RPBE predicts that H at the Σ13 (510)[001] symmetric tilt grain boundary in fcc Cu (1.02 solute atoms per nm²) (remark: the same calculation in r2SCAN missed its lab check) has a most negative segregation energy among the sites, from the most stable site in bulk Cu (negative = attractive) of -0.23 eV.